DFT results

Q: What does DFT (LDA) give for CaMgTl₂BrCl₅ (space group P1) (under 1 GPa) (remark: doubtful)?
A: The average volume per atom is 24.8 Å^3/atom.

Q: What does r²SCAN+D3(BJ) give for ordered Sr₀.₅Ca₀.₅I₂ (space group P2/m) (-2% biaxial strain parallel to (100))?
A: The average volume per atom is 42.1 Å^3/atom.

Q: What does DFT-HSE06 give for In2GaAs2Sb (space group P1)?
A: The average volume per atom is 28.4 Å^3/atom.

Q: What does MS-B86bl give for MgScCu₄ (space group F-43m)?
A: The average volume per atom is 14.5 Å^3/atom.

Task: estimate the MS1 result for TiMoN₂ (space group I4₁/amd).
Answer: average volume per atom 9.8 Å^3/atom

Q: What does DFT-r2SCAN give for LaIrGeN (space group P4/nmm)?
A: The average volume per atom is 17.5 Å^3/atom.

Q: What does PET-OMat-S+D3(BJ) (machine-learned potential) give for As₃PSe₆ (space group Pm)?
A: The average volume per atom is 22.7 Å^3/atom.

Task: estimate the DFT-PBEsol result for TaFeIrAl (space group F-43m).
Answer: average volume per atom 13.9 Å^3/atom